At the DFT (LDA) level, a sheet of GeSe (-3% biaxial strain in its plane) shows a strain energy E_s of 19.52 meV atom⁻¹ and an average in-plane stress (tensile positive) of -2.847 N/m. At the DFT-PBE level, monoclinic WHfO5 (Pm, No. 6) (biaxially strained by +1.5% in the (100) plane, cell otherwise fixed) shows an average nearest-neighbor distance of 1.918 Å, a minimum first-shell coordination distance d_min of O of 1.808 Å and a d_max from O to its first coordination shell of 2.187 Å.